Calculated properties

Task: estimate the PBEsol result for In5AlAs4P2 in Pmm2.
Answer: computed energy gap between occupied and unoccupied states 0.193 eV